When SiHCH3(a) → CH3(a) + SiH(a) at the Si-terminated NiSi2(111) surface is calculated with r2SCAN+rVV10//rev-vdW-DF2 (remark: the same calculation in rev-vdW-DF2 missed its lab check), the Ea from the adsorbed reactant is 1.35 eV. We ran r2SCAN+rVV10//rev-vdW-DF2 on the reaction MoO2(NH3)Br* → MoO2Br* + NH3* on Mo/N-terminated β-Mo2N(001) (remark: the same calculation in rev-vdW-DF2 missed its lab check) and found that its Ea from the adsorbed reactant is 0.70 eV. We ran rev-vdW-DF2 on the decomposition of adsorbed CH2CH to adsorbed C2H2 and adsorbed H on the nitrogen-terminated (10-11) face of ε-TaN (remark: this method missed its lab check; the barrier may be too low, as DFT didn't follow the whole path) and found that its Ea from the adsorbed reactant is 0.38 eV. We ran optB88-vdW//rev-vdW-DF2 on the reaction Al(C2H5)Br2* → AlBr2* + C2H5* on Al/Sc-terminated Al3Sc(111) (remark: the same calculation in rev-vdW-DF2 missed its lab check) and found that its Ea from the adsorbed reactant is 1.02 eV and its transition-state level on the energy profile, with the gas-phase reactant as zero is -1.07 eV. We ran RPBE//rev-vdW-DF2 on splitting of cyclo[CH(SiI3)CHCHCHCH]* into cyclopentadienyl* and SiI3* on C54-type TiSi2(111) with Si termination (remark: a lower path, on which other bonds change too, may exist; the reactant is unbound in this method, so this means little) and found that its Ea from the adsorbed reactant is 0.86 eV. We ran optB88-vdW//rev-vdW-DF2 on the reaction AlH3* → AlH2* + H* on W(110) (remark: the same calculation in rev-vdW-DF2 missed its lab check) and found that its Ea from the adsorbed reactant is 0.05 eV and its transition-state level on the energy profile, with the gas-phase reactant as zero is -3.31 eV. We ran RPBE//rev-vdW-DF2 on dissociation of adsorbed Ru(C2H4) into Ru* and C2H4* on Ru(0001) and found that its Ea from the adsorbed reactant is 0.56 eV. When C6* (chain) → CCCC* + C2* on Rh(111) (chain-C6: a chain of bare carbon atoms) is calculated with RPBE//rev-vdW-DF2, the Ea from the adsorbed reactant is 1.67 eV.